Calculations on IrPd [P3̄m1, No. 164] (at the lattice parameters of NiPd) with PBE yield a mean distance to the nearest neighbour of 2.637 Å and a mean distance from the Ir site to its 12 nearest neighbours of 2.659 Å.
Calculations on ZrSSe [P3m1] (on the lattice of SnSSe) with PBE+D3(BJ) yield a mean distance to the nearest neighbour of 2.613 Å and a mean distance from the Zr site to its 6 nearest neighbours of 2.637 Å.
With PBEsol, we obtain for Sn₂Si₂CGe₃ [Amm2, No. 38] (+1.5% [010] uniaxial strain, lateral dimensions fixed) a mean distance to the nearest neighbour of 2.271 Å, a shortest distance from Sn to its first shell of neighbours of 2.376 Å and a longest distance from Sn to its first shell of neighbours of 2.542 Å.
Calculations on Lu2SiO5 [P21/c] (-2.25% biaxial strain in the (001) plane, other dimensions held) with PBE yield a mean distance to the nearest neighbour of 1.825 Å, a shortest distance from Si to its first shell of neighbours of 1.612 Å and a longest distance from Si to its first shell of neighbours of 1.666 Å.
Calculations on a free-standing 2D crystal of TiSnSe₄ (strained -1.5% along both in-plane axes) with PBEsol yield a mean distance to the nearest neighbour of 2.571 Å, a height between the outermost atoms of 3.194 Å, a shortest distance from Se to its first shell of neighbours of 2.548 Å and a longest distance from Se to its first shell of neighbours of 2.717 Å.
Calculations on W2Ta3 [Fmmm] (-3% uniaxial strain along [100], other dimensions held) with r2SCAN yield a mean distance to the nearest neighbour of 2.723 Å, a shortest distance from W to its first shell of neighbours of 2.664 Å and a longest distance from W to its first shell of neighbours of 3.234 Å.
Calculations on ordered AlTe₀.₅Se₀.₂₅S₀.₂₅ [P3m1, No. 156] (at the lattice parameters of Ga₄Te₂SeS) with PBE+D3(BJ) yield a mean distance to the nearest neighbour of 2.522 Å and a mean distance from the Al site to its 4 nearest neighbours of 2.545 Å.
With PBEsol, we obtain for ordered PbMnP₀.₂₅As₀.₇₅ [Pmm2, No. 25] (at the lattice parameters of Na₄Mn₄PAs₃) a mean distance to the nearest neighbour of 2.554 Å and a mean distance from the Pb site to its first shell of neighbours of 3.212 Å.
Calculations on Sn₂CSiO₈ [C2, No. 5] (+3% biaxial strain in (100), no Poisson relaxation) with PBE yield a mean distance to the nearest neighbour of 1.599 Å, a shortest distance from Sn to its first shell of neighbours of 1.964 Å and a longest distance from Sn to its first shell of neighbours of 2.019 Å.
Calculations on ordered Ge₀.₇₅Si₁.₂₅C [Pm, No. 6] (+1.6% biaxial strain in (100), no Poisson relaxation) with r2SCAN yield a mean distance to the nearest neighbour of 1.953 Å, a shortest distance from Si to its first shell of neighbours of 1.851 Å and a longest distance from Si to its first shell of neighbours of 2.495 Å.
With PBE, we obtain for NiFe [P4/mmm, No. 123] (+2.25% shear deformation between [001] and [110]) a mean distance to the nearest neighbour of 2.468 Å, a shortest distance from Ni to its first shell of neighbours of 2.468 Å and a longest distance from Ni to its first shell of neighbours of 2.548 Å.
Calculations on ScGa₃O₆ [R3, No. 146] (at the lattice parameters of AlGa₃O₆) with PBE yield a mean distance to the nearest neighbour of 1.916 Å and a mean distance from the Sc site to its 6 nearest neighbours of 2.078 Å.